Simulation summary

r²SCAN+rVV10 run on Na4NpSe5 in I4/m finished: nearest neighbours (Np–Se) = 2.66 Å, nearest neighbours (Na–Se) = 2.88 Å
r2SCAN meta-GGA run on orthorhombic titanium tantalum boride (Ti₂Ta₃B₆) in Cmmm finished: nearest neighbours (B–B) = 1.81 Å, nearest neighbours (Ti–B) = 2.32 Å, nearest neighbours (Ta–B) = 2.38 Å